We ran r²SCAN on Be₄OF₆ in #137 and found that its high-frequency dielectric constant ε_∞ (r2SCAN) is 2.02.

We ran GGA-PBE on SmRu₃ in #221 and found that its density ρ is 11.06 g/cm3, its signed distance to the hull of all other phases (positive above) is 499 meV atom⁻¹ and its total density of states (TDOS) at E_F is 1.71 per eV per atom.

We ran r²SCAN on NbNiP in #62 and found that its magnetic moment is 0.0 Bohr magnetons per atom.

We ran HSE on LiBa4W2N7 in P2/c and found that its calculated E_g^dir is 3.08 eV.